At the DFT (PBEsol) level, NiAu₅Pd₂ in C222, No. 21 shows a volume of 15.6 Å3/atom.